Calculated properties

With DFT-HSE06, we obtain for HfTiN2 (space group #166) a density of states within about 0.4 eV of the Fermi energy of 0.330 states/eV per atom.

With DFT-r2SCAN, we obtain for a neutral Zn vacancy in SrIr2Zn (space group #166) (32-atom simulation cell, with respect to the elemental phases) a defect formation enthalpy ΔHf of 2.29 eV.

Calculations on a (010) slab of MgNiIn (space group #62) (8.6 Å thick) with rev-vdW-DF2 (remark: doubtful: it includes the strain energy of another functional's geometry) yield a surface energy γ of 1.05 J/m².

Calculations on a neutral O vacancy (4-fold site) in BaCo2P2O8 (space group #148) (52-atom simulation cell, with respect to the elemental phases) with DFT-r2SCAN (remark: doubtful) yield a defect formation enthalpy ΔHf of 3.87 eV.